Simulation summary

When Pd(111) on CaZrO3(001) (orthorhombic perovskite structure) is calculated with r2SCAN+rVV10 (remark: this method failed a lab check: a work of adhesion's change between two substrates), the work of separation is 1.35 J/m², the work of adhesion (at most twice the metal's surface energy) is 1.35 J/m² and the contact angle is 107 degrees.
When a TaC/O-terminated diamond(001) Schottky junction is calculated with r2SCAN with HSE06 band edges (remark: this method failed its lab check), the electron barrier is 3.06 eV and the hole barrier is 2.24 eV.
We ran HSE06 + spin-orbit coupling on the CdMgS (Cd fraction 0.0625)/Zn0.375Mg0.625S0.9375Se0.0625 heterojunction, coherently strained to (001)-oriented GaAs and found that its electron barrier from the first layer into the second is -0.093 eV, its hole barrier from the first layer into the second is -0.449 eV, its computed first layer's gap is 4.288 eV and its computed second layer's gap is 3.745 eV.
We ran r2SCAN+rVV10 with HSE06 band edges on the Ni3Sn4(001)/rhombohedral CuAlO2(01-12) interface (remark: this method failed a lab check: a barrier's change between two metals on one substrate) and found that its electron barrier is 1.21 eV and its hole barrier is 2.29 eV.
When a ZrGe(110)/tetragonal BaTiO3(110) junction is calculated with r2SCAN+rVV10, the shortest distance across is 2.05 Å and the interface dipole is 0.12 eV.
When a Hf5Ge3/Cd2SeTe(001) Schottky junction is calculated with r²SCAN, the interface energy is -0.01 J/m².
We ran r²SCAN on a film of crystalline Ir on a-Al2O3, with 2 O/nm² at the interface (remark: a learned potential made the glass) and found that its work function of the parted electrode is 5.951 eV and its unrelaxed work of separation is 1.611 J/m².
When a Ge2Sb2Te5(0001)/TeO3(01-12) stack is calculated with r2SCAN+rVV10 with HSE06 band edges, the valence offset (film less substrate) is 2.42 eV and the conduction offset (film less substrate) is -0.39 eV.
When a film of AlZn on a-ZrO2 is calculated with r2SCAN with HSE06 band edges (remark: a learned potential made the glass; doubtful), the hole barrier is 4.148 eV.
We ran r2SCAN with HSE06's opening on amorphous SiO2/predominantly crystalline HfO2 with an oxide layer of 75% actinium and 25% lead (remark: a learned potential made the glass) and found that its computed slab gap is 4.533 eV.
We ran r2SCAN with HSE06 band edges on a film of Ni3In on a-SiO2 (remark: a learned potential made the glass; doubtful) and found that its hole barrier is 5.177 eV.
We ran r2SCAN+rVV10 on a NdPt2(111)/ZnSb2O6(101) junction (remark: this method failed a lab check: work of separation) and found that its work of separation is 4.08 J/m².
We ran r2SCAN with HSE06 band edges on an Yb3Si5/diamond(111) Schottky junction (remark: this method failed its lab check) and found that its electron barrier is 4.30 eV and its hole barrier is 0.99 eV.
We ran r2SCAN+rVV10 on a hexagonal NbN(10-10)/Mg2PN3(100) junction and found that its shortest distance across is 2.30 Å and its interface dipole is 1.81 eV.
When a Zr5Si3(10-10)/Ca3PN(110) junction is calculated with r2SCAN+rVV10, the shortest distance across is 2.02 Å and the interface dipole is 2.40 eV.
When TiN(001) in contact with Nb2O5(111) is calculated with r2SCAN+rVV10 with HSE06 band edges, the electron barrier is 0.40 eV.